First-principles data

Compound	Case	Method	Remark	Peak cross-section of the O K-edge absorption (1st of 2 peaks) [Mb]	Peak cross-section of the O K-edge absorption (2nd of 2 peaks) [Mb]
InGaZnO₄ with an amorphous structure	O atom (neighbours Ga at 1.86 Å (which has 4 O), Zn at 1.99 Å (4 O), In at 2.14 Å (6 O); 2.71 Å from the defect) at an O vacancy (charge 0; the missing O was bonded to 3 In and 1 Zn; nearest metals In at 1.5 Å, In at 2.0 Å, In at 2.4 Å, Zn at 2.5 Å and Zn at 3.1 Å), broadening width 1 eV, energies corrected to reproduce the experimental peak in ZnO	r2SCAN with a full core hole	not checked against measurements; a learned potential made the glass	1.11	0.66